Computed values

## gas-phase dissociative electron attachment e⁻ + CH2=CMeCOOMe → CH3OCO + CH3CCH2⁻, parent molecule: methyl methacrylate
ωB97M-V//ωB97X-D3(BJ) results
remark: not checked against measurements
Eth (thermochemical, 0 K): 3.73 eV

## gas-phase dissociative ionization e⁻ + SnCl4(NHMe2) → SnCl3(NHMe2)⁺ + Cl + 2 e⁻
PBE0-D3(BJ)//ωB97X-D3(BJ) results
remark: not checked against measurements
Eth (thermochemical, 0 K): 10.02 eV

## dissociation of an isolated LaCl3(OH2) molecule into LaCl2(OH2) and Cl⁻ upon capture of a free electron
CCSD(T)//ωB97X-D3(BJ) results
remark: not checked against measurements
Eth (thermochemical, 0 K): 1.94 eV

## gas-phase reaction e + HCOOH → O2CH⁺ + H + 2e with rearrangement of the fragment ion, parent molecule: formic acid
ωB97M-V//ωB97X-D3(BJ) results
Eth (thermochemical, 0 K): 12.20 eV

## Ir⁻ + S channel of DEA to gaseous IrS
r²SCAN-D4//ωB97X-D3(BJ) results
remark: not checked against measurements
Eth (thermochemical, 0 K): 3.03 eV

## gas-phase reaction e + HfClBr → HfBr + Cl⁺ + 2e
PBE0-D3(BJ)//ωB97X-D3(BJ) results
remark: not checked against measurements
Eth (thermochemical, 0 K): 18.26 eV

## the gas-phase dissociative electron attachment e⁻ + SiH2FCl → SiH2F⁻ + Cl
PBE0-D3(BJ)//ωB97X-D3(BJ) results
remark: not checked against measurements
Eth (thermochemical, 0 K): 3.41 eV

## the gas-phase dissociative ionization e⁻ + IrCp(CO)(py) → IrCp(CO) + pyridine⁺ + 2 e⁻, py: pyridine
r²SCAN-D4//ωB97X-D3(BJ) results
remark: not checked against measurements; a ground state's spin is unsure
Eth (thermochemical, 0 K): 10.67 eV

## production of SiH3⁻ plus AlCl2 by dissociative attachment of a free electron to vapor-phase Al(SiH3)Cl2
B2GP-PLYP-D3(BJ)//ωB97X-D3(BJ) results
remark: not checked against measurements
Eth (thermochemical, 0 K): 1.73 eV

## gas-phase dissociative ionization e⁻ + InMe(NCO) → InMe + NCO⁺ + 2 e⁻
PBE0-D3(BJ)//ωB97X-D3(BJ) results
remark: not checked against measurements
Eth (thermochemical, 0 K): 14.37 eV

## the gas-phase dissociative ionization e⁻ + Al(O2CH)2 → Al(O2CH) + O2CH⁺ (rearranged) + 2 e⁻
B2GP-PLYP-D3(BJ)//ωB97X-D3(BJ) results
remark: not checked against measurements
Eth (thermochemical, 0 K): 11.39 eV

## the gas-phase ion-pair formation e⁻ + PtHMe3 → PtHMe2⁺ + CH3⁻ + e⁻
B2GP-PLYP-D3(BJ)//ωB97X-D3(BJ) results
remark: not checked against measurements
Eth (thermochemical, 0 K): 8.70 eV

## gas-phase dissociative ionization e⁻ + TiCpCl3 → TiCl3 + Cp⁺ + 2 e⁻
PBE0-D3(BJ)//ωB97X-D3(BJ) results
remark: not checked against measurements
Eth (thermochemical, 0 K): 11.33 eV

## gas-phase ion-pair formation e⁻ + VCp2 → VCp⁺ + Cp⁻ + e⁻
B2GP-PLYP-D3(BJ)//ωB97X-D3(BJ) results
remark: not checked against measurements
Eth (thermochemical, 0 K): 8.93 eV

## gas-phase electron-impact dissociative ionization e + OsOF2 → OsF2⁺ + O + 2e
r²SCAN-D4//ωB97X-D3(BJ) results
remark: not checked against measurements
Eth (thermochemical, 0 K): 15.64 eV

## the gas-phase dissociative electron attachment e⁻ + HfBr(NMe2)2 → HfBr(NMe2)⁻ + NMe2
PBE0-D3(BJ)//ωB97X-D3(BJ) results
remark: not checked against measurements
Eth (thermochemical, 0 K): 3.25 eV

## gas-phase ion-pair formation e⁻ + SiCpF → SiF⁺ + Cp⁻ + e⁻
B2GP-PLYP-D3(BJ)//ωB97X-D3(BJ) results
remark: not checked against measurements
Eth (thermochemical, 0 K): 8.81 eV

## gas-phase dissociative ionization e⁻ + Ru(CO)(PMe3) → Ru(PMe3)⁺ + CO + 2 e⁻
B2GP-PLYP-D3(BJ)//ωB97X-D3(BJ) results
remark: not checked against measurements; a ground state's spin is unsure
Eth (thermochemical, 0 K): 8.41 eV

## gas-phase reaction e + CH2FCHF → CH2FCF + H⁺ + 2e, parent molecule: 1,2-difluoroethyl radical
PBE0-D3(BJ)//ωB97X-D3(BJ) results
remark: not checked against measurements
Eth (thermochemical, 0 K): 17.62 eV

## gas-phase dissociative electron attachment e⁻ + InMe2(acac) → InMe2 + acac⁻, acac: acetylacetonato
r²SCAN-D4//ωB97X-D3(BJ) results
remark: not checked against measurements
Eth (thermochemical, 0 K): 1.30 eV

## electron-induced heterolytic cleavage Si(SiH3)Cl → Si(SiH3)⁺ + Cl⁻ in the gas phase
PBE0-D3(BJ)//ωB97X-D3(BJ) results
remark: not checked against measurements
Eth (thermochemical, 0 K): 8.52 eV

## gas-phase reaction e + B(SiH3)Cl2 → B(SiH3)Cl + Cl⁺ + 2e
r²SCAN-D4//ωB97X-D3(BJ) results
remark: not checked against measurements
Eth (thermochemical, 0 K): 17.98 eV

## electron-induced heterolytic cleavage SiF(NH2)2 → Si(NH2)2⁺ + F⁻ in the gas phase
r²SCAN-D4//ωB97X-D3(BJ) results
remark: not checked against measurements
Eth (thermochemical, 0 K): 9.47 eV

## electron-induced heterolytic cleavage GaOBr → GaO⁺ + Br⁻ in the gas phase
r²SCAN-D4//ωB97X-D3(BJ) results
remark: not checked against measurements
Eth (thermochemical, 0 K): 9.83 eV

## Fe⁻ + F channel of DEA to gaseous FeF
r²SCAN-D4//ωB97X-D3(BJ) results
remark: not checked against measurements; a ground state's spin is unsure
Eth (thermochemical, 0 K): 4.59 eV

## gas-phase dissociative ionization e⁻ + Ni(vtms)(CO)2 → Ni(vtms)(CO) + CO⁺ + 2 e⁻, vtms: vinyltrimethylsilane
B2GP-PLYP-D3(BJ)//ωB97X-D3(BJ) results
remark: not checked against measurements
Eth (thermochemical, 0 K): 15.77 eV

## F atom elimination from GaFI2 upon gas-phase electron capture to leave the GaI2⁻ anion
ωB97M-V//ωB97X-D3(BJ) results
remark: not checked against measurements
Eth (thermochemical, 0 K): 1.81 eV

## the gas-phase ion-pair formation e⁻ + SiMe2F(NHSiMe3) → SiMe2F⁻ + NHSiMe3⁺ (rearranged) + e⁻
r²SCAN-D4//ωB97X-D3(BJ) results
remark: not checked against measurements
Eth (thermochemical, 0 K): 9.66 eV

## gas-phase dissociative electron attachment e⁻ + SnMe3(SiCl3) → SnMe3⁻ + SiCl3
PBE0-D3(BJ)//ωB97X-D3(BJ) results
remark: not checked against measurements
Eth (thermochemical, 0 K): 1.48 eV

## production of OH⁻ plus Nb(OH) by dissociative attachment of a free electron to vapor-phase Nb(OH)2
r²SCAN-D4//ωB97X-D3(BJ) results
remark: not checked against measurements
Eth (thermochemical, 0 K): 3.77 eV

## gas-phase ion-pair formation e⁻ + CH2=CMeCOOMe → CH3OC(O)CCH2⁺ (rearranged) + CH3⁻ + e⁻, parent molecule: methyl methacrylate
PBE0-D3(BJ)//ωB97X-D3(BJ) results
remark: not checked against measurements
Eth (thermochemical, 0 K): 12.40 eV

## the gas-phase ion-pair formation e⁻ + HfCp2 → HfCp⁺ + Cp⁻ + e⁻
PBE0-D3(BJ)//ωB97X-D3(BJ) results
remark: not checked against measurements; a ground state's spin is unsure
Eth (thermochemical, 0 K): 8.82 eV